| formula | space group | theory | volume [Å³/atom] |
|---|---|---|---|
| Pt7ZnGe2Bi2 | I4/mmm | r2SCAN | 19.5 |
| Mg$_{2}$SbS | R-3m | r2SCAN | 21.2 |
| Y$_{2}$Ni$_{7}$P$_{4}$ | Pmn2$_{1}$ | r2SCAN | 13.2 |
| Mg2FeO2(BO3) | Pbam | r2SCAN+U | 9.5 |
| C$_{10}$H$_{16}$N$_{6}$O$_{6}$ | P2$_{1}$/c | r2SCAN+rVV10 | 8.6 |
| LaGeF7 | P21/c | r2SCAN | 14.7 |
| EuB2Se4 | I422 | r2SCAN | 22.1 |
| NaLiO$_{2}$ | P6$_{3}$/mmc | r2SCAN | 10.0 |